{"formula": "GeN₄Sn₂", "sg": "P2₁/m, no. 11", "xc": "DFT (PBE)", "electron effective mass [m_0]": 0.11}
{"formula": "hafnium zirconium selenide Hf₃ZrSe₈", "sg": "P4̄2m, no. 111", "xc": "DFT (PBE)", "electron effective mass [m_0]": 0.44}
{"formula": "barium tin sulfide BaSnS₂", "sg": "P2₁/c, no. 14", "xc": "r2SCAN+rVV10", "electron effective mass [m_0]": 0.75}
{"formula": "CO₄Si", "sg": "C2, no. 5", "xc": "DFT (PBEsol)", "electron effective mass [m_0]": 3.48}
{"formula": "MgCd2HgTe4", "sg": "Cm", "xc": "WC", "electron effective mass [m_0]": 0.07}
{"formula": "copper indium scandium oxide Cu₂InScO₄", "sg": "P3̄1m, no. 162", "xc": "PBE+U", "electron effective mass [m_0]": 0.55}
{"formula": "LaTeCl", "sg": "P4/nmm", "case": "-2.4% uniaxial strain along [110]", "xc": "r2SCAN meta-GGA", "electron effective mass [m_0]": 0.43}
{"formula": "cubic aluminum arsenide", "xc": "GLLB-SC", "electron effective mass [m_0]": 0.32, "experiment": "electron mass = 0.71 m_e (low temperature)"}
{"formula": "strontium hafnium tin oxide Sr₃Hf₂SnO₉", "sg": "P4/mmm, no. 123", "xc": "DFT (PBE)", "electron effective mass [m_0]": 0.42}
{"formula": "GeO₄Si", "sg": "P2₁, no. 4", "case": "uniaxial strain ε = -3% along [100]", "xc": "DFT (PBEsol)", "electron effective mass [m_0]": 0.56}
{"formula": "selenium tetrachloride (SeCl₄)", "sg": "P2₁2₁2₁, no. 19", "xc": "TASK", "remark": "doubtful", "electron effective mass [m_0]": 1.98}
{"formula": "Al₂B₂Se₇Sr", "sg": "R32, no. 155", "xc": "r2SCAN meta-GGA", "electron effective mass [m_0]": 0.79}